Simulation summary

HSE06+rVV10 on r2SCAN+rVV10 geometries predicts that a single Sr atom on free-standing graphene with a mono-H-terminated divacancy (4 rim atoms, one H each) (remark: the same calculation in r2SCAN+rVV10 missed its lab check) has a binding energy at the global-minimum site with respect to the free atom, positive if bound of 1.39 eV, an ETS (through-sheet penetration, free atom = 0) of 2.29 eV, an energy of the most strongly bound site measured from the adatom state on the pristine sheet of -0.38 eV and an energy at the through-sheet saddle point with respect to an adatom on the defect-free sheet of 3.31 eV.
harmonic transition-state theory on optB88-vdW//rev-vdW-DF2 predicts that the bond-breaking step that turns adsorbed SiCl2F into adsorbed SiClF plus chlorine adatom on Co/Si-terminated CoSi(100) (remark: the same calculation in rev-vdW-DF2 missed its lab check on barriers) has a log10 of the forward rate constant in s⁻¹ at 200 °C of 9.9, a log10 of the forward rate constant in s⁻¹ at 300 °C of 10.6, a log10 of the forward rate constant in s⁻¹ at 400 °C of 11.0 and a log10 of the backward rate constant in site⁻¹ s⁻¹ at 300 °C and unit coverages of 13.1.